crystal; space group; case; functional; remark; result
AlSiTe₃; P3̄1m; temperature: 300; r2SCAN+D4; -; "lattice thermal conductivity in r2SCAN with dispersion forces at 300 K in the best direction 6.5 W/(m K); ratio of the lattice thermal conductivity in r2SCAN with dispersion forces at 300 K in the best direction to that in the worst 6.5; mean lattice thermal conductivity with one isotope of each element at 300 K by the Boltzmann equation in r2SCAN 4.81 W/(m K); mean width of the phonons, as a share of their frequency, in r2SCAN with dispersion forces at 300 K 2.0 %; share of the heat-carrying phonons' scattering that is by four-phonon collisions at 300 K by the Boltzmann equation in r2SCAN 8 %; free path beyond which half of the heat is carried at 300 K by the Boltzmann equation in r2SCAN 55.8 nm"
NaLiNb2O6; R3; -; r2SCAN, static, by perturbation theory; -; "powder-averaged static d 14.10 pm/V; largest static d for like polarisations 21.45 pm/V"
Al₂HgO₄; Fd3̄m; -; DFT-r2SCAN; -; net magnetic moment 0.00 μB per atom
Cu2ZnSnSe4; Pmm2; temperature: 600, doping: 20; a relaxation time of 10 fs in r2SCAN with spin-orbit coupling; -; "peak power factor with electrons at 600 K for 10 fs 16.6 μW/(cm K²); peak power factor with holes at 600 K for 10 fs 32.9 μW/(cm K²)"
CuCaO₃; Pm3̄m; -; DFT-PBEsol; -; calculated band gap 0.00 eV
Bi₂Rb₂O₅; Pbam; -; DFT-r2SCAN; -; formation energy -1.29 eV per atom
Mg6V4O13(AsO4)2; C2/m; -; DFT-r2SCAN; without LO-TO splitting; highest zone-center phonon frequency 993 cm⁻¹
PtPS; P2₁/c; -; DFT-r2SCAN; -; "density 8.02 g/cm³; energy above competing phases 34 meV/atom; cohesive energy 4.60 eV/atom"
AlPSe₄; I222; -; r2SCAN+rVV10 with independent particles and HSE06's gap; -; "electronic permittivity by independent particles 5.38; spread of the onset of absorption between polarisations 0.36 eV; limiting solar efficiency of a film 500 nm thick 5.8 %; absorption coefficient at 589 nm 0.00 per μm"
C14 Laves phase Tc₂Sc; P6₃/mmc; temperature: 300; self-consistent phonons (a learned potential corrected by PBEsol, on DFT's structure as the potential relaxed it when warm); -; "lowest static frequency in the superlattice at 300 K by SCPH in a potential corrected to PBEsol 46 cm⁻¹; static frequency of the softest mode that doubles the cell at 300 K by SCPH in a potential corrected to PBEsol 46 cm⁻¹; static frequency of the lowest optical mode at Γ at 300 K by SCPH in a potential corrected to PBEsol 97 cm⁻¹; anharmonicity σ at 300 K by SCPH in a potential corrected to PBEsol 0.14; volume at 300 K by SCPH in a potential corrected to PBEsol 16.53 Å³ per atom; vibrational free energy at 300 K by SCPH in a potential corrected to PBEsol -15.1 meV per atom"
Tl₂Ba; Imma; -; DFT-PBEsol; -; "logarithmic mean energy of the phonons that couple 5.3 meV; product of λ and the phonons' mean square energy 17 meV²"
NiCa₂B₂N₂; P4̄m2; -; DFT-PBE; -; formation energy -0.73 eV per atom